Computed values

- dissociative electron capture by gaseous WSF3 to give WF3⁻ and atomic sulfur: PBE0-D3(BJ)//ωB97X-D3(BJ) (remark: not checked against measurements) thermodynamic threshold energy at 0 K 3.82 eV
- the gas-phase dissociative electron attachment e⁻ + HfCp2Br2 → HfCpBr2⁻ + Cp: r2SCAN-D4//ωB97X-D3(BJ) (remark: not checked against measurements; a ground state's spin is unsure) thermodynamic threshold energy at 0 K 2.96 eV
- gas-phase dissociative electron attachment e⁻ + ZrCp2Me → ZrCp2⁻ + CH3: ωB97M-V//ωB97X-D3(BJ) (remark: not checked against measurements) thermodynamic threshold energy at 0 K 2.69 eV
- the gas-phase dissociative ionization e⁻ + GaHI → GaH⁺ + I + 2 e⁻: r2SCAN-D4//ωB97X-D3(BJ) (remark: not checked against measurements) thermodynamic threshold energy at 0 K 10.33 eV